compound; space group; case; theory; N(E) within ~0.2 eV of E_F [states/eV per atom]; electron spin polarization in an energy window around E_F [%]; maximum site-projected spin moment [μB]
Pt3Fe2Mo(110) slab; P4/mmm; 5.7 Å thick layer; DFT (r2SCAN); 0.805; -40.44; 3.443